Formula, Symmetry, Case, Theory, Remark, Result
KMo2O4, Fd-3m, -, PBEsol, not the ground state, mass per unit volume 5.038 g/cm³; mean distance to the closest neighbouring atom 2.130 Å; unit-cell parameter a 9.197 Å; mean K-site bond distance (CN = 4) 2.417 Å
Eu3Ni4Al4, I-43m, -, PBE+U, -, mean atomic volume 19.4 A^3/atom
Cs2FCl, R-3m, +2.4% biaxial strain in the (0001) plane, HSE06@PBE, -, calculated energy gap 6.38 eV
Al2TeSe, R3m, -, r2SCAN+rVV10, -, calculated energy gap 1.09 eV